Task: estimate the hybrid DFT (HSE06) result for HfSi$_{4}$Ta$_{2}$Ti in Pmmm.
Answer: volume per atom 15.8 Å³ per atom

Task: estimate the hybrid DFT (HSE06) result for LaPt$_{2}$Zn$_{2}$ in I4/mmm.
Answer: volume per atom 19.6 Å³ per atom